Al(SH)S (Cmc21) by r2SCAN+rVV10 shifted to the HSE06 gap → long-wavelength refractive index 2.16, optical dielectric constant 4.67, index of refraction n for 589 nm light 2.23, birefringence Δn at long wavelengths 0.117, double refraction for 589 nm light 0.131, Abbe number 25
ScZrGa6 (P4/mmm) by DFT-r2SCAN → average partial charge on scandium by Bader partitioning 1.40 e, average partial charge on zirconium by Bader partitioning 1.29 e, average partial charge on gallium by Bader partitioning -0.45 e